Compound, Symmetry, Theory, G-modulus [GPa], Young modulus [GPa]
ordered MgTe0.25Se0.75, R3m, r²SCAN+rVV10, 16, 43
Ir2NbTi, P4/mmm, DFT (r2SCAN), 113, 297
BiGd2O2, I4/mmm, DFT (r2SCAN), 35, 91
Ca3O9Y4, R32, r²SCAN+rVV10, 51, 136